Calculated properties

Task: estimate the r²SCAN result for an O atom (neighbours In at 2.06 Å (which has 5 O), In at 2.08 Å (5 O), In at 2.11 Å (5 O); 2.65 Å from the defect) at interstitial H (charge 0; as H on metal; nearest metals In at 2.1 Å, In at 2.7 Å, In at 2.8 Å, Zn at 3.0 Å and In at 3.4 Å) in amorphous InGaZnO4 of low density (5.53 g/cm³) (remark: a learned potential made the glass; this form is never the stable one in HSE06).
Answer: integrated s spin density within the atom's PAW sphere 0.001 electrons and p contribution to the atom's net spin in its projector augmented-wave (PAW) sphere 0.022 electrons